Calculated properties

formula, space group, method, formation energy [eV/atom]
HgIn2Se2, #187, r2SCAN+rVV10, -0.47